crystal; symmetry; theory; result
Nd2Dy4O9; Cm; r2SCAN; "ρ 8.31 g/cm^3; signed distance to the hull of all other phases (positive above) 23 meV per atom"
Ti5O8; No. 12; r2SCAN; "ρ 4.45 g/cm^3; energy of cohesion 6.73 eV per atom; N(EF) 0.324 per eV per atom"